Calculated properties

Formula  Case  Functional  Result
(2×1)-reconstructed Si(100) surface with each dimer bearing one H and one OH, the latter always on the same side of the row, and then 0.8 × 10¹⁴ cm⁻² of Cl put in place of OH  recoil ejection of SiCl from the surface, kick along the outward normal to the group SiCl as a whole, which has 3 Si-Si bonds to the surface and whose Si lies 2.10 Å below the highest atom, 1.18 nm² cell at 0 K, one trajectory after a recoil of 10.16 eV  r2SCAN molecular dynamics  rise of the SiCl (at 10.3 fs) 0.56 Å; rise of the SiCl (at 19.3 fs) 1.01 Å; rise of the SiCl (at 31.3 fs) 1.51 Å; rise of the SiCl (at 46.3 fs) 2.03 Å; rise of the SiCl (at 62.8 fs) 2.50 Å; rise of the SiCl (at 85.3 fs) 3.02 Å
Cl:Si<sub>0.5</sub>Ge<sub>0.5</sub>(100)-2×1 with one terminal Cl on each of the two atoms of every dimer  recoil ejection of SiCl from the surface, kick along the outward normal to the group SiCl as a whole, which has 2 Si-Si and 1 Si-Ge bonds to the surface and whose Si lies 2.10 Å below the highest atom, 1.22 nm² cell at 0 K, one trajectory after a recoil of 8.721 eV  r2SCAN molecular dynamics  rise of the SiCl (at 120.33 fs) 3.51 Å; rise of the SiCl (at 151.7 fs) 4.04 Å